Calculated properties

lead sulfide (PbS2) (Pnnm, #58)
functional: MS1
mean atomic volume: 29 A^3/atom

Fr2K4I4BrCl (Cm, #8)
functional: TM
mean atomic volume: 44 A^3/atom